First-principles data

the reaction HI* + O* → OH* + I* on Co/Si-terminated CoSi2(110) | rev-vdW-DF2 | breaking I-H bond distance at the TS 1.71 Å | length of the forming H-O bond in the transition state 1.67 Å | ν‡ (magnitude of the imaginary frequency, fixed slab) 68 1/cm | net atomic Bader charges summed over the adsorbate in the transition state -1.43 e | zero-point energy correction to the forward activation energy -0.02 eV